Calculated properties

Q: What does DFT (r2SCAN) give for TiSiO4 (I4_1/a)?
A: The static εr is 21.2.
When Ti0.5Si0.5O2 (alloy) is measured, the static permittivity is 23 (sol-gel film calcined at 600 C, 0.5 kHz to 13 MHz, approximate).